DFT results

Calculations on a single Cl-for-O substitution in an amorphous oxide with cation composition In:Ga:Zn = 2:3:1 (charge +1, as a chloride ion, with Cl bonded to Ga at 2.33 Å, In at 2.48 Å) with r2SCAN meta-GGA (remark: a learned potential made the glass) yield a highest harmonic wavenumber of the defect's atoms, with the host held of 325 cm-1 and a Bader charge of that Cl of -0.64 e.

With r2SCAN meta-GGA, we obtain for Cl_i defect in amorphous In-Ga oxide, cation ratio In:Ga = 1:5 (charge -1, as a chloride ion, with Cl bonded to In at 2.55 Å, Ga at 2.65 Å) (remark: a learned potential made the glass) a highest harmonic wavenumber of the defect's atoms, with the host held of 258 cm-1 and a Bader charge of that Cl of -0.69 e.

With r2SCAN meta-GGA, we obtain for a single F-for-O substitution in an amorphous oxide with cation composition In:Ga:Zn = 2:1:1 (defect charge +1, fluoride anion with In–F bonds of 2.22 Å, 2.29 Å and 2.35 Å) (remark: a learned potential made the glass) a highest harmonic wavenumber of the defect's atoms, with the host held of 340 cm-1 and a Bader charge of that F of -0.81 e.

With r2SCAN meta-GGA, we obtain for fluorine incorporated in place of oxygen in an amorphous InGaZnO4 network quenched at 3 kelvin per picosecond (charge +1, as a fluoride ion, with F bonded to Ga at 1.93 Å, Zn at 2.08 Å, In at 2.43 Å, In at 2.54 Å) (remark: a learned potential made the glass) a highest harmonic wavenumber of the defect's atoms, with the host held of 394 cm-1 and a Bader charge of that F of -0.81 e.

With r2SCAN meta-GGA, we obtain for a single Cl-for-O substitution in an amorphous oxide with cation composition In:Ga:Zn = 1:2:1 (charge +1, as a chloride ion, with Cl bonded to Zn at 2.17 Å, Ga at 2.24 Å) (remark: a learned potential made the glass) a highest harmonic wavenumber of the defect's atoms, with the host held of 318 cm-1 and a Bader charge of that Cl of -0.59 e.

With r2SCAN meta-GGA, we obtain for F_O in amorphous In-Zn oxide (In:Zn = 2:1) (charge +1, as a fluoride ion, with F bonded to Zn at 1.99 Å, Zn at 2.18 Å, In at 2.29 Å, In at 2.36 Å) (remark: a learned potential made the glass) a highest harmonic wavenumber of the defect's atoms, with the host held of 396 cm-1 and a Bader charge of that F of -0.80 e.

Calculations on a-In-Ga-Zn-O (In:Ga:Zn = 3:2:1) containing an Cl_i defect (charge -1, as a chloride ion, with Cl bonded to In at 2.56 Å, Zn at 2.64 Å, In at 2.94 Å) with r2SCAN meta-GGA (remark: a learned potential made the glass) yield a highest harmonic wavenumber of the defect's atoms, with the host held of 234 cm-1 and a Bader charge of that Cl of -0.64 e.

Calculations on N_O in amorphous In-Ga oxide (In:Ga = 3:1) (net defect charge -1, nitrogen as nitride, bound to gallium at 1.85 Å and to three indium atoms at 2.14, 2.19 and 2.20 Å) with r2SCAN meta-GGA (remark: a learned potential made the glass) yield a highest harmonic wavenumber of the defect's atoms, with the host held of 705 cm-1 and a Bader charge of that N of -1.58 e.

With r2SCAN meta-GGA, we obtain for F on O's site in amorphous In-Ga-Zn oxide (In:Ga:Zn = 1:1:4) (charge +1, as a fluoride ion, with F bonded to Ga at 1.93 Å, Zn at 2.04 Å, Zn at 2.27 Å) (remark: a learned potential made the glass) a highest harmonic wavenumber of the defect's atoms, with the host held of 388 cm-1 and a Bader charge of that F of -0.79 e.

Calculations on a single N-for-O substitution in an amorphous oxide with cation composition In:Ga:Zn = 5:1:3 (charge -1, as a nitride ion, with N bonded to Zn at 1.94 Å, Zn at 1.96 Å, Zn at 2.24 Å, In at 2.30 Å, In at 2.44 Å) with r2SCAN meta-GGA (remark: a learned potential made the glass) yield a highest harmonic wavenumber of the defect's atoms, with the host held of 528 cm-1 and a Bader charge of that N of -1.55 e.

Calculations on interstitial F in amorphous In-Ga-Zn oxide (In:Ga:Zn = 1:1:2) (charge -1, as a fluoride ion, with F bonded to Ga at 1.95 Å, In at 2.38 Å, In at 2.39 Å) with r2SCAN meta-GGA (remark: a learned potential made the glass) yield a highest harmonic wavenumber of the defect's atoms, with the host held of 382 cm-1 and a Bader charge of that F of -0.81 e.

Calculations on a-In-Ga-Zn-O (In:Ga:Zn = 10:1:1) containing an F_i defect (net charge -1, threefold-coordinated fluoride, F–Zn distance 2.05 Å, F–In distances 2.33 and 2.35 Å) with r2SCAN meta-GGA (remark: a learned potential made the glass) yield a highest harmonic wavenumber of the defect's atoms, with the host held of 380 cm-1 and a Bader charge of that F of -0.81 e.

With r2SCAN meta-GGA, we obtain for a single Cl-for-O substitution in an amorphous oxide with cation composition In:Ga:Zn = 2:1:2 (charge +1, as a chloride ion, with Cl bonded to Zn at 2.29 Å, Ga at 2.36 Å, Zn at 2.37 Å, In at 2.84 Å) (remark: a learned potential made the glass) a highest harmonic wavenumber of the defect's atoms, with the host held of 282 cm-1 and a Bader charge of that Cl of -0.65 e.

Calculations on O_i defect in amorphous In-Zn oxide, cation ratio In:Zn = 5:1 (charge -2, as an oxide ion, with O bonded to Zn at 2.08 Å, In at 2.13 Å, In at 2.16 Å, In at 2.20 Å) with r2SCAN meta-GGA (remark: a learned potential made the glass) yield a highest harmonic wavenumber of the defect's atoms, with the host held of 519 cm-1 and a Bader charge of that O of -1.29 e.

Calculations on N_O in amorphous In-Zn oxide (In:Zn = 1:3) (charge -1, as a nitride ion, with N bonded to Zn at 1.91 Å, Zn at 1.93 Å, Zn at 1.94 Å, In at 2.05 Å) with r2SCAN meta-GGA (remark: a learned potential made the glass) yield a highest harmonic wavenumber of the defect's atoms, with the host held of 658 cm-1 and a Bader charge of that N of -1.51 e.

Calculations on a single Cl-for-O substitution in an amorphous oxide with cation composition In:Ga:Zn = 1:3:2 (charge -1, as a chloride ion, with two electrons trapped near it, with Cl bonded to Ga at 2.34 Å, In at 2.53 Å) with r2SCAN meta-GGA (remark: a learned potential made the glass; in a larger cell the conduction band may take its electrons) yield a highest harmonic wavenumber of the defect's atoms, with the host held of 299 cm-1 and a Bader charge of that Cl of -0.67 e.

With r2SCAN meta-GGA, we obtain for a single F-for-O substitution in an amorphous oxide with cation composition In:Ga:Zn = 1:4:1 (charge -1, as a fluoride ion, with two electrons trapped near it, with F bonded to Ga at 1.86 Å, Ga at 2.03 Å) (remark: a learned potential made the glass) a highest harmonic wavenumber of the defect's atoms, with the host held of 496 cm-1 and a Bader charge of that F of -0.80 e.

With r2SCAN meta-GGA, we obtain for a-In-Ga-Zn-O (In:Ga:Zn = 1:3:6) containing an F_i defect (charge -1, as a fluoride ion, with F bonded to Zn at 1.97 Å, Zn at 2.23 Å, In at 2.27 Å) (remark: a learned potential made the glass) a highest harmonic wavenumber of the defect's atoms, with the host held of 422 cm-1 and a Bader charge of that F of -0.79 e.

With r2SCAN meta-GGA, we obtain for a single F-for-O substitution in an amorphous oxide with cation composition In:Ga:Zn = 3:1:1 (net charge +1, threefold-coordinated fluoride, F–Zn distance 2.15 Å, F–In distances 2.21 and 2.33 Å) (remark: a learned potential made the glass) a highest harmonic wavenumber of the defect's atoms, with the host held of 319 cm-1 and a Bader charge of that F of -0.81 e.

With r2SCAN meta-GGA, we obtain for one added water molecule (whole or as two hydroxyls) in amorphous In-Ga oxide (In:Ga = 1:2) (charge 0, as two hydroxyls, with O bonded to Ga at 1.84 Å, Ga at 1.94 Å, and O bonded to Ga at 1.93 Å, Ga at 2.01 Å) (remark: a learned potential made the glass) a highest harmonic wavenumber of the defect's atoms, with the host held of 3677 cm-1 and a mean Bader charge of that O of -1.31 e.

Calculations on a-In-Ga-Zn-O (In:Ga:Zn = 2:2:1) containing an F_i defect (charge state -1, F⁻ ion bound to In (2.13 Å) and In (2.14 Å)) with r2SCAN meta-GGA (remark: a learned potential made the glass) yield a highest harmonic wavenumber of the defect's atoms, with the host held of 439 cm-1 and a Bader charge of that F of -0.80 e.

With r2SCAN meta-GGA, we obtain for one added water molecule (whole or as two hydroxyls) in amorphous Ga-Zn oxide (Ga:Zn = 1:1) (charge 0, as two hydroxyls, with O bonded to Zn at 1.93 Å, Zn at 2.00 Å, Zn at 2.10 Å, and O bonded to Zn at 1.90 Å) (remark: a learned potential made the glass) a highest harmonic wavenumber of the defect's atoms, with the host held of 3779 cm-1 and a mean Bader charge of that O of -1.27 e.

With r2SCAN meta-GGA, we obtain for N_O in amorphous In-Zn oxide (In:Zn = 1:5) (charge -1, as a nitride ion, with N bonded to Zn at 1.89 Å, Zn at 1.90 Å, Zn at 1.91 Å, Zn at 1.92 Å) (remark: a learned potential made the glass) a highest harmonic wavenumber of the defect's atoms, with the host held of 686 cm-1 and a Bader charge of that N of -1.50 e.

Calculations on F_O in amorphous In-Zn oxide (In:Zn = 1:2) (defect charge +1, fluoride anion with In–F bonds of 2.13 Å, 2.19 Å and 2.64 Å) with r2SCAN meta-GGA (remark: a learned potential made the glass) yield a highest harmonic wavenumber of the defect's atoms, with the host held of 432 cm-1 and a Bader charge of that F of -0.81 e.